trigonal Sn₂ZrSc₃N₂ (space group #156); DFT (LDA); average DOS within approximately ±0.4 eV of the Fermi level: 0.392 states/eV per atom
hexagonal Al₂Cu₄HfCa (space group #187), substitutional W on the Hf site, substituted fraction x = 1/4; DFT (r2SCAN); average DOS within approximately ±0.4 eV of the Fermi level: 0.378 states/eV per atom
Nb3Si2 (space group P4/mbm); hybrid DFT (HSE06); average DOS within approximately ±0.4 eV of the Fermi level: 0.448 states/eV per atom
trigonal In₃Ag₅ (space group #156), neutral Ag vacancy (site 4 of 5), calculated in a cell of 32 atoms; N12; average DOS within approximately ±0.4 eV of the Fermi level: 0.331 states/eV per atom
monoclinic GaAgLa₆ (space group #12), substitutional Zn on the Ag site, substituted fraction x = 1/4; DFT (r2SCAN) (remark: doubtful: it relaxed to a cell whose proportions differ from the given one's by over 8%); average DOS within approximately ±0.4 eV of the Fermi level: 0.947 states/eV per atom
hexagonal Ga₃IrY₂ (space group #194), substitutional Si on the Ga site, substituted fraction x = 1/18; DFT (r2SCAN); average DOS within approximately ±0.4 eV of the Fermi level: 0.528 states/eV per atom
tetragonal Nb₅Se₄ (space group #87), substitutional Ce on the Nb site (12-fold site), substituted fraction x = 1/15; hybrid DFT (HSE06); average DOS within approximately ±0.4 eV of the Fermi level: 0.446 states/eV per atom
cubic Au₇Ni (space group #225), substitutional Pt on the Au site (next to 10 Au and 2 Ni), substituted fraction x = 1/28; DFT-PBEsol (remark: doubtful); average DOS within approximately ±0.4 eV of the Fermi level: 0.521 states/eV per atom
tetragonal Au₆CaSi₂ (space group #123), substitutional Cu on the Au site (14-fold site), substituted fraction x = 1/24; r²SCAN+SOC; average DOS within approximately ±0.4 eV of the Fermi level: 0.288 states/eV per atom
rhombohedral LaMg₈Ca₃ (space group #160), neutral Ca self-interstitial, calculated in a cell of 48 atoms; DFT-PBEsol; average DOS within approximately ±0.4 eV of the Fermi level: 0.739 states/eV per atom
rhombohedral Fe₆ScGe₄ (space group #166), substitutional Si on the Ge site (10-fold site), substituted fraction x = 1/16; DFT-PBEsol (remark: not the ground state); average DOS within approximately ±0.4 eV of the Fermi level: 0.994 states/eV per atom; spin polarization P close to the Fermi level: -40.18 %; net μ_spin per cell: 39.15 μB; largest local spin magnetic moment μ_spin: 1.719 μB
δ-WN (space group #187); HISS; average DOS within approximately ±0.4 eV of the Fermi level: 0.416 states/eV per atom